First-principles data

## CoSi2 on Si, type B, 1/3 As in plane 2, doped to 1.95 × 10²⁰ cm⁻³
Our DFT code (PBE) results
electron barrier Φ_e: 0.0802 eV
ideal work of separation: 2.66 J/m²
Fermi-level penetration into the slab's own bands: 0.00 eV
log10 of the p-type specific contact resistivity: -8.20 Ω cm²

## Rh/1-layer MgSe/GaAs(110) stack
Our DFT code (PBE) results
electron barrier Φ_e: 1.25 eV
log₁₀(midgap DOS): 13.87 per eV and cm²
ideal work of separation: 0.995 J/m²

## Sc3Si5/Si interface with 1/3 ML B in plane 1 and a doping concentration of 3 × 10²⁰ cm⁻³
Our DFT code (PBE) results
electron barrier Φ_e: 0.155 eV
ideal work of separation: 2.16 J/m²
Fermi-level penetration into the slab's own bands: 0.00 eV
log10 of the p-type specific contact resistivity: -8.66 Ω cm²

## Pt-first, type-B NiSi2/Si contact with 1/3 ML of Al in plane 1 and a doping level of 3×10²⁰/cm³
VASP (PBE) results
electron barrier Φ_e: 0.553 eV
Fermi-level penetration into the slab's own bands: 0.00 eV
log10 of the p-type specific contact resistivity: -9.14 Ω cm²